Relaxed structures from a DFT study of Mg on In's site at the In core of the 90° Shockley partial in InP (F-43m)

They can include metastable forms and reference structures, such as a clean host or a free molecule. Learned potentials proposed many of the starting structures, and made any amorphous part.

The defect in the dipole's cell (In287MgP288, charge +1), relaxed in r2SCAN:
576
Lattice="20.4103 -20.5032 0.021 22.9027 20.5032 -0.0398 0 0 16.707" pbc="T T T"
P 11.419 -10.673 0.02
In 21.091 -9.822 0.004
P 21.137 -7.262 0.007
P 28.304 -7.263 0.005
In 8.951 -6.392 0.012
In 23.546 -6.398 0.005
In 30.703 -6.427 0.028
P 30.781 -3.861 0.013
P 37.696 -3.925 -0.001
P 8.857 -3.836 0.01
P 23.691 -3.838 0.001
In 3.977 -2.989 0.002
In 18.922 -2.981 -0.001
In 26.097 -2.96 -0.006
P 3.598 -0.439 0.013
P 36.883 2.937 -0.01
P 7.967 3.014 -0.009
P 22.064 2.987 -0.008
P 15.011 3.119 -0.001
In 17.386 3.91 0.01
In 24.482 3.862 -0.011
P 24.597 6.417 -0.004
P 31.884 6.357 0.038
P 17.448 6.452 0.014
In 34.308 7.247 -0.009
In 12.67 7.276 -0.008
In 19.839 7.287 0.002
In 27.017 7.26 0
P 12.654 9.812 -0.003
P 19.847 9.838 0.007
P 27.052 9.822 -0.007
In 15.05 10.639 0.04
In 22.242 10.696 -0.008
In 29.471 10.673 0.005
P 29.439 13.237 -0.018
P 22.189 13.255 -0.016
In 17.396 14.031 -0.002
In 24.594 14.105 -0.023
In 19.642 17.495 -0.035
In 8.258 0.462 0.074
In 31.866 3.778 0.113
P 15.009 13.186 0.093
In 14.533 0.61 0.228
In 33.184 -3.085 0.29
P 33.932 -0.613 0.901
In 12.059 0.593 1.555
P 36.007 -0.626 1.739
In 12.679 -6.318 2.039
P 12.767 -3.743 1.956
P 30.044 -0.496 2.009
In 25.373 0.445 1.993
In 40.864 0.45 2.02
P 11.439 3.049 2.046
In 6.755 3.913 2.046
In 23.23 17.512 2.041
P 22.867 20.062 2.01
P 17.634 -17.506 2.081
In 20.044 -16.647 2.083
P 19.919 -14.094 2.087
P 27.087 -14.048 2.071
In 15.032 -13.265 2.094
In 22.324 -13.239 2.086
P 15.037 -10.685 2.091
P 22.289 -10.684 2.088
P 29.449 -10.66 2.088
In 31.862 -9.886 2.098
In 10.216 -9.774 2.114
In 17.464 -9.821 2.094
In 24.687 -9.82 2.089
P 31.845 -7.35 2.099
P 17.515 -7.254 2.099
P 24.72 -7.265 2.091
P 10.235 -7.187 2.099
In 19.942 -6.401 2.095
In 27.119 -6.419 2.089
P 27.224 -3.861 2.08
P 5.229 -3.822 2.102
P 20.092 -3.84 2.1
In 36.515 -3.139 2.102
In 22.518 -2.967 2.085
In 29.62 -3.037 2.097
In 7.651 -2.922 2.127
In 15.288 -2.931 2.068
P 15.904 -0.44 2.126
P 22.927 -0.425 2.056
In 4.785 0.438 2.117
In 18.278 0.429 2.114
P 4.398 2.981 2.065
P 18.513 2.985 2.094
P 25.704 2.991 2.065
In 35.546 3.719 2.077
In 28.16 3.821 2.074
In 20.905 3.856 2.091
In 13.802 3.953 2.066
P 35.511 6.315 2.066
P 21.009 6.412 2.092
P 28.242 6.389 2.082
P 13.848 6.485 2.095
In 30.676 7.233 2.131
In 9.064 7.308 2.051
In 16.254 7.272 2.103
In 23.408 7.28 2.088
P 16.25 9.817 2.122
P 23.439 9.84 2.084
P 30.706 9.815 2.093
In 18.641 10.667 2.097
In 25.849 10.694 2.081
P 18.589 13.22 2.095
P 25.814 13.257 2.069
In 20.975 14.088 2.075
In 28.23 14.118 2.074
P 20.843 16.645 2.053
In 34.227 -6.532 2.227
P 7.228 -0.381 2.224
P 33.035 2.883 2.25
P 34.166 -3.995 2.413
In 32.348 0.416 2.651
P 12.358 -0.438 3.905
P 39.573 -0.435 4.038
In 28.82 0.427 4.042
In 37.09 0.428 3.985
In 11.648 -2.897 4.102
P 3.529 -0.453 4.143
P 26.431 -0.438 4.135
In 1.128 0.436 4.133
P 14.935 2.976 4.135
P 36.856 2.971 4.145
P 7.885 3.107 4.14
In 39.295 3.841 4.123
In 10.271 3.959 4.127
P 10.26 6.496 4.131
P 24.437 16.645 4.135
In 19.64 17.527 4.128
P 21.229 -17.518 4.174
In 23.625 -16.654 4.175
P 16.28 -14.102 4.176
P 23.508 -14.103 4.177
In 18.701 -13.244 4.174
In 25.899 -13.24 4.175
P 11.424 -10.687 4.192
P 18.678 -10.684 4.177
P 25.854 -10.692 4.179
In 28.247 -9.856 4.178
In 13.838 -9.776 4.175
In 21.092 -9.829 4.177
P 21.138 -7.27 4.179
P 28.247 -7.318 4.182
P 13.865 -7.193 4.16
In 30.66 -6.586 4.193
In 16.314 -6.368 4.188
In 23.544 -6.402 4.178
In 9.032 -6.247 4.186
P 30.639 -4.064 4.17
P 37.705 -3.9 4.203
P 16.433 -3.803 4.2
P 23.681 -3.845 4.173
P 9.069 -3.637 4.186
In 3.935 -2.996 4.173
In 18.9 -2.966 4.187
In 26.086 -2.985 4.167
P 19.356 -0.433 4.244
In 14.745 0.406 4.219
In 21.787 0.437 4.184
P 29.354 2.945 4.185
P 22.089 2.987 4.173
In 17.323 3.836 4.174
In 24.506 3.856 4.159
P 31.88 6.347 4.242
P 17.413 6.394 4.188
P 24.617 6.418 4.168
In 34.311 7.229 4.161
In 12.659 7.3 4.179
In 19.808 7.252 4.178
In 27.036 7.277 4.167
P 12.644 9.837 4.182
P 19.83 9.807 4.181
P 27.081 9.846 4.164
In 15.054 10.621 4.217
In 22.225 10.676 4.172
In 29.503 10.724 4.172
P 22.175 13.234 4.163
P 29.512 13.307 4.154
In 17.396 14.047 4.189
In 24.576 14.088 4.154
In 8.374 0.587 4.342
In 31.849 3.769 4.333
P 15.028 13.16 4.268
In 32.925 -3.12 4.492
P 32.248 -0.632 5.13
In 10.85 0.595 5.643
P 30.169 -0.629 5.952
P 36.127 -0.499 6.132
In 40.81 0.434 6.135
P 5.201 -3.855 6.248
In 29.58 -3.123 6.244
In 7.61 -2.932 6.242
P 6.979 -0.443 6.25
P 4.383 2.985 6.248
P 11.437 3.041 6.18
In 6.751 3.898 6.242
In 13.829 3.863 6.232
In 28.126 3.851 6.248
P 13.839 6.418 6.246
In 9.065 7.296 6.224
P 25.802 13.237 6.239
In 20.97 14.091 6.247
In 28.216 14.092 6.233
P 20.831 16.65 6.222
In 23.217 17.517 6.218
P 22.838 20.067 6.169
P 17.603 -17.516 6.257
In 20.019 -16.657 6.26
P 19.904 -14.101 6.268
P 27.085 -14.06 6.275
In 15.075 -13.223 6.268
In 22.312 -13.247 6.267
P 15.055 -10.656 6.261
P 22.278 -10.69 6.27
P 29.45 -10.666 6.266
In 31.856 -9.868 6.294
In 10.219 -9.778 6.277
In 17.481 -9.813 6.266
In 24.677 -9.828 6.268
P 17.529 -7.253 6.264
P 24.706 -7.275 6.271
P 31.845 -7.329 6.304
P 10.235 -7.191 6.269
In 19.953 -6.402 6.269
In 27.107 -6.447 6.275
In 12.674 -6.31 6.27
P 27.187 -3.894 6.269
P 20.101 -3.846 6.268
P 12.743 -3.725 6.282
In 22.525 -2.975 6.266
In 36.508 -3.047 6.275
In 15.249 -2.918 6.31
P 22.933 -0.435 6.28
In 4.617 0.429 6.256
In 18.127 0.433 6.324
In 25.344 0.459 6.256
P 18.49 2.977 6.265
P 25.685 3.002 6.261
In 20.895 3.841 6.257
In 35.642 3.842 6.276
P 21.002 6.401 6.264
P 28.232 6.411 6.264
P 35.561 6.402 6.251
In 16.234 7.25 6.277
In 23.405 7.264 6.255
In 30.663 7.259 6.306
P 16.242 9.798 6.302
P 23.434 9.825 6.257
P 30.702 9.833 6.267
In 18.636 10.648 6.269
In 25.845 10.676 6.251
P 18.592 13.2 6.267
In 34.237 -6.524 6.371
P 15.67 -0.384 6.439
P 33.221 2.94 6.431
P 34.191 -3.981 6.487
In 33.846 0.464 6.82
P 10.557 -0.447 8.004
In 29.121 0.435 8.196
In 37.363 0.403 8.168
P 13.89 -7.225 8.341
P 8.855 -3.83 8.339
In 3.955 -3.003 8.339
In 11.274 -2.913 8.267
P 39.751 -0.453 8.276
P 26.633 -0.431 8.268
In 1.079 0.428 8.33
In 8.185 0.426 8.287
P 36.882 2.935 8.345
P 7.946 2.989 8.302
P 29.39 2.975 8.314
P 15.007 3.099 8.34
In 10.299 3.928 8.259
In 24.482 3.861 8.348
In 39.295 3.853 8.322
P 10.257 6.464 8.302
In 34.309 7.246 8.344
In 12.664 7.262 8.328
P 12.65 9.801 8.343
P 27.052 9.82 8.346
In 22.235 10.688 8.345
P 22.179 13.246 8.337
P 29.44 13.236 8.331
In 24.582 14.093 8.326
P 24.447 16.651 8.306
In 19.639 17.494 8.319
P 21.223 -17.52 8.351
In 23.617 -16.652 8.35
P 16.283 -14.092 8.361
P 23.515 -14.097 8.357
In 18.702 -13.236 8.36
In 25.899 -13.204 8.351
P 11.42 -10.674 8.371
P 18.676 -10.676 8.36
P 25.877 -10.657 8.358
In 13.843 -9.797 8.356
In 21.09 -9.822 8.359
In 28.28 -9.821 8.359
P 21.136 -7.262 8.362
P 28.303 -7.266 8.363
In 8.952 -6.388 8.356
In 16.333 -6.395 8.359
In 23.545 -6.398 8.361
In 30.702 -6.428 8.381
P 30.781 -3.862 8.366
P 37.694 -3.928 8.353
P 16.477 -3.84 8.362
P 23.691 -3.837 8.358
In 18.923 -2.985 8.364
In 26.097 -2.959 8.35
P 3.498 -0.463 8.356
P 19.325 -0.447 8.386
In 21.739 0.439 8.352
P 22.063 2.986 8.355
In 17.381 3.901 8.354
P 17.44 6.443 8.365
P 24.596 6.416 8.351
P 31.885 6.356 8.391
In 19.832 7.28 8.353
In 27.017 7.259 8.354
P 19.84 9.831 8.36
In 15.045 10.633 8.389
In 29.472 10.672 8.357
P 15.006 13.18 8.445
In 17.393 14.027 8.351
In 31.867 3.777 8.466
In 33.184 -3.085 8.644
In 14.536 0.589 8.551
P 33.934 -0.614 9.255
In 12.026 0.618 9.772
P 36.007 -0.628 10.094
P 12.734 -3.698 10.309
P 11.45 3.066 10.33
P 17.631 -17.507 10.44
In 20.039 -16.646 10.443
P 19.916 -14.094 10.445
P 27.095 -14.069 10.429
In 22.32 -13.238 10.443
P 15.037 -10.686 10.449
P 22.288 -10.684 10.444
P 29.453 -10.689 10.442
In 31.86 -9.894 10.446
In 24.686 -9.821 10.446
P 24.721 -7.267 10.445
P 10.234 -7.188 10.444
In 27.12 -6.421 10.445
In 12.668 -6.285 10.396
P 27.225 -3.863 10.435
P 5.205 -3.844 10.444
In 22.518 -2.97 10.442
In 15.264 -2.933 10.425
P 7.145 -0.463 10.43
P 30.047 -0.498 10.362
P 22.932 -0.429 10.425
In 4.686 0.428 10.412
In 25.376 0.444 10.352
In 40.853 0.448 10.39
P 4.409 2.98 10.416
P 25.704 2.99 10.422
In 35.546 3.719 10.432
In 20.886 3.848 10.447
In 28.16 3.821 10.429
In 6.774 3.895 10.358
In 13.813 3.966 10.399
P 35.51 6.315 10.42
P 20.999 6.405 10.445
P 28.242 6.388 10.436
P 13.845 6.494 10.438
In 9.082 7.273 10.4
In 23.4 7.272 10.441
P 23.432 9.832 10.436
P 30.706 9.814 10.446
In 25.842 10.684 10.433
P 18.587 13.217 10.449
P 25.803 13.246 10.42
In 20.972 14.085 10.429
In 28.218 14.096 10.421
P 20.84 16.642 10.409
In 23.226 17.508 10.396
P 22.853 20.058 10.395
In 15.031 -13.266 10.45
In 10.217 -9.775 10.463
In 17.464 -9.823 10.451
P 31.844 -7.357 10.451
P 17.516 -7.257 10.46
In 19.943 -6.405 10.453
P 20.093 -3.845 10.462
In 36.514 -3.142 10.456
In 7.639 -3.012 10.469
In 29.621 -3.039 10.451
P 15.811 -0.432 10.53
In 18.208 0.428 10.498
P 18.488 2.98 10.451
In 30.676 7.233 10.484
In 16.252 7.274 10.453
P 16.248 9.817 10.473
In 18.639 10.665 10.451
In 34.225 -6.537 10.58
P 33.035 2.883 10.604
P 34.165 -3.999 10.766
In 32.35 0.415 11.004
P 11.954 -0.291 12.239
In 37.086 0.428 12.343
P 39.569 -0.437 12.405
In 28.825 0.427 12.395
P 21.243 -17.519 12.528
In 23.637 -16.654 12.529
P 16.279 -14.104 12.531
P 23.513 -14.105 12.531
In 18.698 -13.245 12.531
In 25.904 -13.248 12.528
P 11.422 -10.685 12.545
P 18.678 -10.687 12.533
P 25.859 -10.7 12.532
In 28.255 -9.87 12.529
In 13.833 -9.767 12.526
In 21.091 -9.83 12.532
P 21.14 -7.273 12.534
P 28.249 -7.33 12.534
P 13.859 -7.181 12.508
In 30.661 -6.59 12.545
In 16.31 -6.363 12.543
In 23.544 -6.404 12.531
In 9.028 -6.28 12.536
P 30.64 -4.068 12.523
P 23.684 -3.849 12.527
P 9.063 -3.672 12.523
In 3.944 -3.006 12.528
In 18.888 -2.968 12.542
In 26.089 -2.986 12.521
In 11.613 -2.821 12.451
P 3.566 -0.454 12.519
P 26.439 -0.44 12.489
In 1.147 0.434 12.502
In 14.495 0.421 12.539
In 21.765 0.435 12.539
In 7.891 0.661 12.518
P 29.355 2.945 12.539
P 14.885 2.985 12.495
P 22.077 2.984 12.526
P 36.854 2.971 12.5
P 7.958 3.143 12.499
In 17.289 3.827 12.528
In 39.293 3.84 12.48
In 10.405 3.896 12.482
In 24.497 3.852 12.513
P 10.269 6.443 12.487
P 17.402 6.389 12.541
P 24.612 6.415 12.521
In 19.8 7.247 12.531
In 34.31 7.232 12.515
In 12.658 7.297 12.529
In 27.031 7.273 12.521
P 12.641 9.834 12.533
P 19.828 9.804 12.534
P 27.076 9.842 12.517
In 22.223 10.674 12.525
In 29.498 10.716 12.526
P 22.176 13.233 12.516
P 29.502 13.299 12.505
In 17.395 14.045 12.543
In 24.577 14.087 12.507
P 24.442 16.646 12.489
In 19.64 17.526 12.485
P 37.705 -3.902 12.558
P 16.419 -3.8 12.556
P 19.327 -0.434 12.603
P 31.88 6.348 12.596
In 15.052 10.618 12.57
P 15.026 13.157 12.622
In 31.849 3.769 12.686
In 32.925 -3.123 12.845
P 32.249 -0.634 13.483
P 30.171 -0.631 14.305
P 36.122 -0.501 14.487
In 40.824 0.436 14.493
Mg 11.451 0.615 14.497
P 22.859 20.07 14.535
P 17.61 -17.516 14.61
In 20.027 -16.659 14.614
P 19.907 -14.103 14.621
P 27.102 -14.064 14.623
In 15.073 -13.222 14.62
In 22.313 -13.248 14.621
P 15.053 -10.655 14.609
P 22.28 -10.692 14.623
P 29.456 -10.68 14.618
In 31.858 -9.87 14.649
In 10.219 -9.779 14.632
In 17.48 -9.813 14.619
In 24.678 -9.829 14.616
P 17.529 -7.254 14.614
P 24.707 -7.277 14.622
P 10.232 -7.191 14.627
In 19.953 -6.404 14.62
In 27.109 -6.449 14.624
In 12.666 -6.291 14.612
P 27.189 -3.896 14.62
P 5.22 -3.84 14.608
P 20.101 -3.849 14.615
P 12.715 -3.7 14.621
In 29.581 -3.125 14.596
In 7.653 -2.991 14.588
In 22.524 -2.978 14.616
In 36.507 -3.048 14.629
P 7.163 -0.439 14.638
P 22.938 -0.439 14.619
In 4.708 0.432 14.611
In 25.346 0.458 14.603
P 4.417 2.983 14.595
P 18.467 2.977 14.616
P 25.685 3.001 14.611
P 11.466 3.071 14.605
In 20.878 3.838 14.608
In 35.64 3.843 14.63
In 6.781 3.899 14.641
In 13.838 3.922 14.61
In 28.125 3.851 14.6
P 20.997 6.4 14.617
P 28.231 6.411 14.617
P 35.559 6.403 14.605
P 13.85 6.463 14.607
In 9.089 7.279 14.582
In 16.25 7.268 14.633
In 23.401 7.265 14.608
P 23.435 9.827 14.61
P 30.701 9.833 14.622
In 18.643 10.657 14.622
In 25.847 10.68 14.605
P 18.598 13.207 14.621
P 25.808 13.245 14.594
In 20.976 14.096 14.601
In 28.224 14.098 14.59
P 20.839 16.655 14.576
In 23.228 17.52 14.575
P 31.845 -7.331 14.658
In 34.238 -6.526 14.725
In 15.224 -2.905 14.66
P 15.556 -0.354 14.744
In 18.048 0.438 14.653
In 30.663 7.259 14.66
P 16.249 9.813 14.657
P 34.19 -3.982 14.841
P 33.22 2.94 14.785
In 33.843 0.465 15.175
P 10.585 -0.489 16.53
In 29.121 0.435 16.548
In 37.362 0.405 16.518
P 39.75 -0.453 16.624
P 26.633 -0.432 16.618
P 21.237 -17.522 16.698
In 23.631 -16.657 16.706
P 16.283 -14.091 16.712
P 23.521 -14.1 16.704
In 18.702 -13.236 16.711
In 25.902 -13.2 16.7
P 18.676 -10.676 16.712
P 25.878 -10.653 16.704
In 13.843 -9.798 16.703
In 28.281 -9.817 16.703
P 13.89 -7.226 16.677
In 16.331 -6.391 16.704
P 16.475 -3.835 16.697
In 11.281 -2.946 16.664
P 19.324 -0.444 16.684
In 1.148 0.43 16.675
In 21.739 0.44 16.679
P 29.389 2.975 16.666
In 39.297 3.854 16.673
In 10.326 3.95 16.675
P 10.263 6.483 16.682
P 24.466 16.664 16.661
